Computed values

r²SCAN+rVV10 predicts that Sn(NMe2)4 adsorbed on bare monoclinic ZrO2(-111) (associative (non-dissociative) adsorption at 0.75 nm⁻²) has a minimum Sn-O distance between adsorbate Sn and surface O of 2.24 Å, a minimum N-Zr distance between adsorbate N and surface Zr of 2.31 Å, a largest change in Sn-N bond length on adsorption of 0.177 Å, a largest change in C-N bond length on adsorption of 0.029 Å and a largest change in C-H bond length on adsorption of 0.012 Å.
r²SCAN+rVV10 gives SnBr4 on α-cristobalite SiO2(101) with 4.9 single silanols per nm² (associative (non-dissociative) adsorption at 0.61 nm⁻²) a minimum Sn-O distance between adsorbate Sn and surface O of 2.47 Å, a closest H···Br hydrogen-bonding contact, surface O-H as donor of 2.52 Å and a largest change in Br-Sn bond length on adsorption of 0.046 Å.